Calculated properties

compound	case	theory	remark	result
isolated neutral Mn–Re atom pair	lowest electronic state found, head-on collision, by centre-of-mass energy	scalar-relativistic Hartree-Fock	not checked against measurements; lacks spin-orbit coupling, which matters here	minimum approach distance at an energy of 3 eV 2.141 Å; minimum approach distance at an energy of 10 eV 1.696 Å; minimum approach distance at an energy of 30 eV 1.343 Å; minimum approach distance at an energy of 100 eV 1.063 Å
isolated neutral Nb–Hg atom pair	lowest electronic state found, head-on collision, by centre-of-mass energy	scalar-relativistic Hartree-Fock	not checked against measurements	minimum approach distance at an energy of 1000 eV 0.736 Å; minimum approach distance at an energy of 3000 eV 0.536 Å